First-principles data

Sr2CdIrO6 (P2_1/c, No. 14) was studied in r2SCAN meta-GGA, where its VB1–VB2 splitting in the spin channel of the VBM equals 0.07 eV.

Within r2SCAN+U+rVV10, Mn2GeCl6 (C2/m, No. 12) is found to have a VB1–VB2 splitting in the spin channel of the VBM of 0.05 eV.

Within r2SCAN+U, Co5RhO8 (R-3m) is found to have a VB1–VB2 splitting in the spin channel of the VBM of 0.00 eV.

Within r2SCAN meta-GGA, Na3Pb2US6 (C2/m, No. 12) is found to have a VB1–VB2 splitting in the spin channel of the VBM of 0.01 eV.